Task: estimate the PBEsol result for monoclinic Tl2Te5 [C2/m, No. 12].
Answer: volume 32.7 Å³ per atom

Task: estimate the MACE-MPA-0 (machine-learned potential) result for orthorhombic PtCo2PdNi4 [Pmmm, No. 47].
Answer: volume 12.2 Å³ per atom

Q: What does PBEsol give for tetragonal IrRhZnAl [P4_2/mmc, No. 131]?
A: The volume is 13.2 Å³ per atom.

Task: estimate the r²SCAN result for RbLiWO4 [P63].
Answer: volume 18.1 Å³ per atom

Task: estimate the SCAN+rVV10 result for trigonal TiSn3SSe7 [P3m1, No. 156] (at 4 GPa).
Answer: volume 22.7 Å³ per atom

Task: estimate the PBEsol result for tetragonal Pt5CuP [P4/mmm, No. 123] (-2.4% uniaxial strain along [100]).
Answer: volume 14.5 Å³ per atom

Q: What does r²SCAN give for rhombohedral Al7P2As3Bi2 [R3m, No. 160] (+0.8% biaxial strain in the (0001) plane)?
A: The volume is 24.8 Å³ per atom.

Q: What does r²SCAN give for Ca2NbN3 [C2/c] (-3% biaxial strain in the (010) plane)?
A: The volume is 15.1 Å³ per atom.